{"formula": "TlAsTeO6", "sg": "P-31c", "xc": "r2SCAN", "atomic volume [Å^3/atom]": 15.5}
{"formula": "CaLa2Se4", "sg": "I-42d", "case": "no spin", "xc": "r2SCAN", "formation enthalpy [eV per atom]": -2.33}